{"formula": "the gas-phase reaction MgCp2 → MgCp + Cp", "xc": "r2SCAN-D4//PBE0-D3(BJ)", "remark": "not checked against measurements", "BDE_298 [kJ mol⁻¹]": 326.4}
{"formula": "gas-phase reaction ScCp2(tBu) → ScCp2 + tBu", "xc": "CCSD(T)//PBE0-D3(BJ)", "remark": "not checked against measurements", "BDE_298 [kJ mol⁻¹]": 222.4}
{"formula": "gas-phase reaction WCl5(OSiMe3) → WCl5 + OSiMe3", "xc": "ωB97M(2)//PBE0-D3(BJ)", "remark": "not checked against measurements; spin-orbit coupling is treated only roughly", "BDE_298 [kJ mol⁻¹]": 348.0}
{"formula": "gas-phase reaction InH2(NEt2) → InH(NEt2) + H", "xc": "r2SCAN-D4//PBE0-D3(BJ)", "remark": "not checked against measurements", "BDE_298 [kJ mol⁻¹]": 286.8}
{"formula": "gas-phase reaction GaCl2(dmp) → GaCl2 + dmp", "case": "dmp: 3-dimethylaminopropyl", "xc": "ωB97M(2)//PBE0-D3(BJ)", "remark": "not checked against measurements", "BDE_298 [kJ mol⁻¹]": 420.9}
{"formula": "gas-phase reaction Zr(NMe2)(OH)3 → Zr(OH)3 + NMe2", "xc": "r2SCAN-D4//PBE0-D3(BJ)", "remark": "not checked against measurements", "BDE_298 [kJ mol⁻¹]": 334.4}
{"formula": "gas-phase reaction Mg(vinyl)Cl → MgCl + vinyl", "xc": "CCSD(T)//PBE0-D3(BJ)", "remark": "not checked against measurements", "BDE_298 [kJ mol⁻¹]": 298.0}
{"formula": "the gas-phase reaction GaEt3(py) → GaEt3 + pyridine", "case": "py: pyridine", "xc": "ωB97M-V//PBE0-D3(BJ)", "remark": "this method missed its lab check", "BDE_298 [kJ mol⁻¹]": 80.2, "ΔG (298 K, 1 bar) [kJ mol⁻¹]": 31, "ΔG (500 K, 1 bar) [kJ mol⁻¹]": -3, "ΔG (700 K, 1 bar) [kJ mol⁻¹]": -37}
{"formula": "gas-phase reaction In(CF3)3 → In(CF3)2 + CF3", "xc": "ωB97M(2)//PBE0-D3(BJ)", "remark": "not checked against measurements", "BDE_298 [kJ mol⁻¹]": 243.1}
{"formula": "gas-phase reaction Cu(OiPr) → Cu + OiPr", "xc": "ωB97M-V//PBE0-D3(BJ)", "remark": "not checked against measurements", "BDE_298 [kJ mol⁻¹]": 258.9, "ΔG (298 K, 1 bar) [kJ mol⁻¹]": 221, "ΔG (500 K, 1 bar) [kJ mol⁻¹]": 194, "ΔG (700 K, 1 bar) [kJ mol⁻¹]": 167}
{"formula": "gas-phase reaction SiMe2(NH2)2 → SiMe2(NH2) + NH2", "xc": "ωB97M-V//PBE0-D3(BJ)", "remark": "not checked against measurements", "BDE_298 [kJ mol⁻¹]": 465.4, "ΔG (298 K, 1 bar) [kJ mol⁻¹]": 416, "ΔG (500 K, 1 bar) [kJ mol⁻¹]": 382, "ΔG (700 K, 1 bar) [kJ mol⁻¹]": 349}
{"formula": "gas-phase reaction TeCl(hmds) → TeCl + hmds", "case": "hmds: bis(trimethylsilyl)amido", "xc": "CCSD(T)//PBE0-D3(BJ)", "remark": "not checked against measurements; spin-orbit coupling is treated only roughly", "BDE_298 [kJ mol⁻¹]": 264.3}
{"formula": "gas-phase reaction InCpMe2 → InCpMe + Me", "xc": "PBE0-D3(BJ)", "remark": "not checked against measurements", "BDE_298 [kJ mol⁻¹]": 242.1, "entropy of reaction at 298 K and 1 bar [J/(mol K)]": 171}
{"formula": "gas-phase reaction ReCp(CO)3 → ReCp(CO)2 + CO", "xc": "CCSD(T)//PBE0-D3(BJ)", "remark": "not checked against measurements", "BDE_298 [kJ mol⁻¹]": 277.1}
{"formula": "the gas-phase reaction Y(iPr-fmd)3 → Y(iPr-fmd)2 + iPr-fmd", "case": "iPr-fmd: N,N'-diisopropylformamidinato", "xc": "PBE0-D3(BJ)", "remark": "not checked against measurements; the functionals disagree widely", "BDE_298 [kJ mol⁻¹]": 492.5, "entropy of reaction at 298 K and 1 bar [J/(mol K)]": 253}
{"formula": "gas-phase reaction AlMe2(StBu) → AlMe2 + StBu", "xc": "ωB97M-V//PBE0-D3(BJ)", "remark": "not checked against measurements", "BDE_298 [kJ mol⁻¹]": 394.2, "ΔG (298 K, 1 bar) [kJ mol⁻¹]": 343, "ΔG (500 K, 1 bar) [kJ mol⁻¹]": 306, "ΔG (700 K, 1 bar) [kJ mol⁻¹]": 269}
{"formula": "the gas-phase reaction Mo(NH2)4 → Mo(NH2)3 + NH2", "xc": "CCSD(T)//PBE0-D3(BJ)", "remark": "not checked against measurements", "BDE_298 [kJ mol⁻¹]": 293.2}
{"formula": "the gas-phase reaction TaEtCl4 → TaCl4 + Et", "xc": "CCSD(T)//PBE0-D3(BJ)", "BDE_298 [kJ mol⁻¹]": 216.4}
{"formula": "gas-phase reaction ReCp(C2Me2)(CO)2 → ReCp(C2Me2)(CO) + CO", "case": "C2Me2: 2-butyne", "xc": "ωB97M-V//PBE0-D3(BJ)", "remark": "not checked against measurements", "BDE_298 [kJ mol⁻¹]": 130.5, "ΔG (298 K, 1 bar) [kJ mol⁻¹]": 78, "ΔG (500 K, 1 bar) [kJ mol⁻¹]": 42, "ΔG (700 K, 1 bar) [kJ mol⁻¹]": 8}
{"formula": "gas-phase reaction WO2I2 → WOI2 + O", "xc": "ωB97M-V//PBE0-D3(BJ)", "remark": "not checked against measurements; unsure, as CCSD(T) disagrees", "BDE_298 [kJ mol⁻¹]": 645.6, "ΔG (298 K, 1 bar) [kJ mol⁻¹]": 599, "ΔG (500 K, 1 bar) [kJ mol⁻¹]": 567, "ΔG (700 K, 1 bar) [kJ mol⁻¹]": 536}
{"formula": "gas-phase reaction SiCl3Br → SiCl2Br + Cl", "xc": "r2SCAN-D4//PBE0-D3(BJ)", "BDE_298 [kJ mol⁻¹]": 435.5}
{"formula": "the gas-phase reaction SeH(OiPr) → SeH + OiPr", "xc": "r2SCAN-D4//PBE0-D3(BJ)", "remark": "not checked against measurements", "BDE_298 [kJ mol⁻¹]": 203.3}
{"formula": "the gas-phase reaction V(NEt2)4 → V(NEt2)3 + NEt2", "xc": "ωB97M-V//PBE0-D3(BJ)", "remark": "not checked against measurements", "BDE_298 [kJ mol⁻¹]": 268.5, "ΔG (298 K, 1 bar) [kJ mol⁻¹]": 205, "ΔG (500 K, 1 bar) [kJ mol⁻¹]": 160, "ΔG (700 K, 1 bar) [kJ mol⁻¹]": 116}
{"formula": "gas-phase reaction RhCp(CO)(PEt3) → RhCp(PEt3) + CO", "xc": "ωB97M-V//PBE0-D3(BJ)", "remark": "not checked against measurements; a ground state's spin is unsure", "BDE_298 [kJ mol⁻¹]": 227.7, "ΔG (298 K, 1 bar) [kJ mol⁻¹]": 182, "ΔG (500 K, 1 bar) [kJ mol⁻¹]": 150, "ΔG (700 K, 1 bar) [kJ mol⁻¹]": 117}